compound & symmetry & functional & result \\
\hline
MgCuAu₆ & P4/mmm, tetragonal & DFT (r2SCAN) & maximum ρλ over the transport axes 10.2 ×10⁻¹⁶ Ω m² \\
Ba₄Pd₂Al₃ & C2/m, monoclinic & DFT (r2SCAN) & maximum ρλ over the transport axes 76.6 ×10⁻¹⁶ Ω m² \\
Hf₃AgN & Cmcm, orthorhombic & DFT (r2SCAN) & maximum ρλ over the transport axes 26.2 ×10⁻¹⁶ Ω m² \\
Pd₉AuSn₂ & P4/mmm, tetragonal & DFT (r2SCAN) & maximum ρλ over the transport axes 13.9 ×10⁻¹⁶ Ω m² \\
Au₂ZrGa & I4/mmm, tetragonal & DFT (r2SCAN) & maximum ρλ over the transport axes 14.4 ×10⁻¹⁶ Ω m² \\
LaTh₃N₄ & Cmmm, orthorhombic & DFT (r2SCAN) & maximum ρλ over the transport axes 14.9 ×10⁻¹⁶ Ω m² \\
CaMg3Ag4 & P4/mmm & DFT (r2SCAN) & maximum ρλ over the transport axes 11.2 ×10⁻¹⁶ Ω m² \\
CoCrSe₄ & P2/m, monoclinic & r²SCAN+rVV10 & maximum ρλ over the transport axes 27.5 ×10⁻¹⁶ Ω m²; spin polarization of the current 21 % \\
Ba₃ScNb₂O₉ & P3̄m1, trigonal & DFT (r2SCAN) & maximum ρλ over the transport axes 27.7 ×10⁻¹⁶ Ω m² \\
RhCu₅ & Cmmm, orthorhombic & DFT (r2SCAN) & maximum ρλ over the transport axes 14.4 ×10⁻¹⁶ Ω m² \\
BaPt₃P & P4/nmm, tetragonal & DFT (r2SCAN) & maximum ρλ over the transport axes 21.4 ×10⁻¹⁶ Ω m² \\
Ti₂Ir₅Si & Pbam, orthorhombic & DFT (r2SCAN) & maximum ρλ over the transport axes 47.8 ×10⁻¹⁶ Ω m² \\
HfFe₄Si₂ & Pnnm, orthorhombic & DFT (r2SCAN) & maximum ρλ over the transport axes 67.0 ×10⁻¹⁶ Ω m² \\
Y2Pd4AlGe3 & P-4m2 & DFT (r2SCAN) & maximum ρλ over the transport axes 19.2 ×10⁻¹⁶ Ω m² \\
BaAu2ZnGa & I-4m2 & DFT (r2SCAN) & maximum ρλ over the transport axes 34.6 ×10⁻¹⁶ Ω m² \\
Pd₂PtZn & P4/mmm, tetragonal & DFT (r2SCAN) & maximum ρλ over the transport axes 7.20 ×10⁻¹⁶ Ω m² \\
GaSnBi2 & P4/mmm & r²SCAN+rVV10 & maximum ρλ over the transport axes 10.1 ×10⁻¹⁶ Ω m² \\
Sr3PtAg & Cmmm & DFT (r2SCAN) & maximum ρλ over the transport axes 82.9 ×10⁻¹⁶ Ω m² \\
NiCu₃ & C2/m, monoclinic & DFT (r2SCAN) & maximum ρλ over the transport axes 8.75 ×10⁻¹⁶ Ω m² \\
CeCu₂Al₃ & P6/mmm, hexagonal & DFT (r2SCAN) & maximum ρλ over the transport axes 22.9 ×10⁻¹⁶ Ω m²; spin polarization of the current -27 % \\
SrRhIrGe₂ & P4/nmm, tetragonal & DFT (r2SCAN) & maximum ρλ over the transport axes 63.7 ×10⁻¹⁶ Ω m² \\
Ca₂MgAg₄Zn₃ & P4̄m2, tetragonal & DFT (r2SCAN) & maximum ρλ over the transport axes 13.1 ×10⁻¹⁶ Ω m² \\
NbPtGe & Pnma, orthorhombic & DFT (r2SCAN) & maximum ρλ over the transport axes 23.5 ×10⁻¹⁶ Ω m² \\
Fe₂Pd₅Cu & I4/mmm, tetragonal & DFT (r2SCAN) & maximum ρλ over the transport axes 40.1 ×10⁻¹⁶ Ω m² \\